Calculated properties

trigonal Ni3CuAl2 (space group P3m1) by PET-OMat-S (machine-learned potential) → softest optical mode frequency at q = 0 (negative if unstable) 71.56 cm-1
cubic K2CdF6 (space group Fm-3m), fixed Rb2CdF6 cell by PET-MAD-S 1.6 (machine-learned potential) → softest optical mode frequency at q = 0 (negative if unstable) -40.52 cm-1